Computed values

Crystal & Space group & System & Functional & Remark & Work function [eV] & experimental value \\
\hline
WMoGe2Si2 & C2/m & (100) surface, 4.0 Å film & BLYP & - & 4.1 & - \\
orthorhombic ordered W$_{0.5}$Mo$_{0.5}$ (100) & #65 & 9.5 Å slab & PBEsol & - & 4.1 & - \\
VC & P-6m2 & (11-20) surface, 7.0 Å film & r²SCAN & doubtful & 4.1 & VC (Fm-3m): work function 3.8 eV \\
orthorhombic WMo$_2$ (010) & #69 & 8.9 Å slab & PBEsol & - & 4.8 & - \\